First-principles data

The (130) surface plane of orthorhombic Sc₁₁Rh₄In₉ (Cmmm) was studied in r2SCAN+rVV10, where its work function equals 3.94 eV.
The (110) surface plane of orthorhombic Cs₃In₂Sb₂ (Immm) was studied in r2SCAN+rVV10, where its work function equals 2.53 eV.
Within DFT-PBEsol, the (10-14) surface of ScTiN2 (R-3m) is found to have a work function of 2.67 eV.
The (001) surface of Cs2CuO2 (I4/mmm) was studied in r2SCAN+rVV10, where its work function equals 2.35 eV.
The (110) surface of Ta4W (I4/m) was studied in r2SCAN+rVV10, where its work function equals 3.97 eV.
The (112) surface plane of C11b Zr₂Cu was studied in DFT (r2SCAN), where its work function equals 3.47 eV.
Within DFT (r2SCAN), the (010) surface plane of orthorhombic Nb₇Mo₂ (Immm) is found to have a work function of 3.71 eV.
Within DFT (r2SCAN), the (113) surface of CaCu4P3 (P4/mmm) is found to have a work function of 4.09 eV.
Within DFT (r2SCAN), the (011) surface plane of orthorhombic Ba₂CuGeSi₂ (Fmmm) is found to have a work function of 2.07 eV.
The (120) surface of V3N2 (Pmn21) was studied in DFT-PBEsol, where its work function equals 3.62 eV.
Within r2SCAN+rVV10, the (11-21) surface plane of trigonal Ti₂Nb₃Mo₄ (P-3m1) is found to have a work function of 4.15 eV.
Within DFT (r2SCAN), the (111) surface of Mg5Zn6 (Cmmm) is found to have a work function of 3.80 eV.
Within DFT (r2SCAN), the (011) surface plane of orthorhombic Sc₅Al₂O₂ (Imma) is found to have a work function of 3.62 eV.
The (10-1) surface plane of triclinic CaAs₂P (P-1) was studied in DFT (r2SCAN), where its work function equals 4.61 eV.
The (310) surface plane of cubic Nb₃Sb (Pm-3n) was studied in DFT (r2SCAN), where its work function equals 3.91 eV.
The (110) surface plane of cubic Nb₃Ir (Pm-3n) was studied in DFT (r2SCAN), where its work function equals 3.96 eV.
The (10-11) surface plane of rhombohedral GdNi₃ (R-3m) was studied in DFT (r2SCAN), where its work function equals 3.06 eV.
The (103) surface plane of orthorhombic La₃As₂Cl (Immm) was studied in DFT (r2SCAN), where its work function equals 2.57 eV.
Within DFT (r2SCAN), the (112) surface plane of tetragonal SmCuSb₂ (P4/nmm) is found to have a work function of 4.36 eV.
Within DFT (r2SCAN), the (101) surface plane of tetragonal CoSn₂ (I4/mcm) is found to have a work function of 4.33 eV.
The (10-12) surface plane of hexagonal Y₅Ge₃C (P6₃/mcm) was studied in DFT (r2SCAN), where its work function equals 3.33 eV.
Within DFT (r2SCAN), the (013) surface plane of MnP-type RuAs is found to have a work function of 5.00 eV.
The (100) surface plane of tetragonal Sc₅Se₄ (I4/m) was studied in DFT (r2SCAN), where its work function equals 2.97 eV.
Within r2SCAN+rVV10, the (112) surface plane of orthorhombic HfMoGe (Pnma) is found to have a work function of 4.32 eV.
Within r2SCAN+rVV10, the (110) surface of cubic perovskite BaNbO3 (Pm-3m) is found to have a work function of 3.06 eV.
Within DFT (r2SCAN), the (112) surface plane of tetragonal Ca₂La₂In₂N (I4₁/amd) is found to have a work function of 2.20 eV.
The (210) surface of SnGe3 (P-4m2) was studied in DFT (r2SCAN), where its work function equals 4.59 eV.
The (001) surface plane of monoclinic Sr₃Zn₂Bi₄ (C2/m) was studied in r2SCAN+rVV10, where its work function equals 3.62 eV.
Within DFT (r2SCAN), the (11-3) surface of Sc2Ti2N3 (C2/m) is found to have a work function of 2.91 eV.
Within DFT (r2SCAN), the (0001) surface of Sc2Ni3Be (R-3m) (no spin) is found to have a work function of 3.03 eV.
The (001) surface plane of monoclinic Sr₃AgZn (P2₁/m) was studied in DFT (r2SCAN), where its work function equals 2.59 eV.
Within DFT (r2SCAN), the (0001) surface plane of hexagonal TcIr₃ (P6₃/mmc) is found to have a work function of 5.42 eV.